First-principles data

Calculations on Cl replacing O (ClO) in spinel GeCu2O4 (1 in 16) with r2SCAN+rVV10 (remark: doubtful) yield a net spin magnetisation per cell of 0.020 μ_B and a max. atomic spin moment m_s of 0.642 μ_B.
Calculations on Mn replacing W (MnW) in 2H-tungsten ditelluride (P6_3/mmc) (1 in 8) with r2SCAN+rVV10 yield a net spin magnetisation per cell of 1 μ_B and a max. atomic spin moment m_s of 3.451 μ_B.
With DFT-r2SCAN, we obtain for the neutral O vacancy (Vac_O) (site 4 of 4) in rhombohedral O4 V2 Zn1 (R3m) (28-atom cell) a net spin magnetisation per cell of 16 μ_B and a max. atomic spin moment m_s of 1.660 μ_B.
With DFT-r2SCAN, we obtain for Mn replacing Nb (Mn_Nb) in orthorhombic Nb1 O5 V1 (Pnma) (1 in 4) a net spin magnetisation per cell of 2 μ_B and a max. atomic spin moment m_s of 2.366 μ_B.
With r2SCAN+rVV10, we obtain for Sb replacing Zn (SbZn) (site 3 of 3) in monoclinic Hg1 Mg2 S6 Zn3 (Cm) (1 in 9) a net spin magnetisation per cell of 1 μ_B and a max. atomic spin moment m_s of 0.339 μ_B.
With DFT (LDA), we obtain for a neutral Zn vacancy (site 2 of 5) in Cd2Zn5S6Te (R3m) (42-atom cell) a net spin magnetisation per cell of 0.000 μ_B and a max. atomic spin moment m_s of 0.000 μ_B.
With optB88-vdW, we obtain for the neutral Sr vacancy (VSr) in trigonal H2 S2 Sr1 (P-3m1) (45-atom cell) (remark: doubtful: the moment doesn't fit the electron count, so bands are partly filled on this k-mesh) a net spin magnetisation per cell of 1.681 μ_B and a max. atomic spin moment m_s of 0.167 μ_B.
With DFT-PBEsol, we obtain for a neutral H interstitial in WMo2Se2Te4 (P-6m2) (36-atom cell) (remark: doubtful) a net spin magnetisation per cell of 0.000 μ_B and a max. atomic spin moment m_s of 0.000 μ_B.